| compound | space group | functional | energy above hull (E_hull) [meV/atom] | energy of cohesion [eV/atom] | crystallographic density Dx [g/cm3] | ΔHf (incl. SOC) [eV/atom] |
|---|---|---|---|---|---|---|
| palladium tin sulfide PdSnS3 | C2/m, #12 | r2SCAN+rVV10 | 88 | 3.84 | 4.57 | -0.409 |